Computed values

| Compound | Space group | Functional | Scandium 3d occupation number per atom | Sc 3d-band center vs. E<sub>F</sub> (occupied states) [eV] | Cobalt 3d occupation number per atom | Co 3d-band center vs. E<sub>F</sub> (occupied states) [eV] | Ruthenium 4d occupation number per atom | Ru 4d-band center vs. E<sub>F</sub> (occupied states) [eV] |
|---|---|---|---|---|---|---|---|---|
| Sc6Co5Ru | Immm | r²SCAN | 2.0 | -1.64 | 7.9 | -1.55 | 7.6 | -1.84 |